DFT results

- adsorbate-free Cu(111) surface, ordered monolayer of the thiol C11H24S (R-SH → RS* + ½ H2, R = undecyl), 3.64 molecules per nm², 1 per cell: optB88-vdW on rev-vdW-DF2 geometries (remark: this kind of calculation missed its lab check; without the metal adatoms that real thiolates bind; such changes were mostly too negative; noisy by about 0.05 eV) work function change upon coating -0.96 eV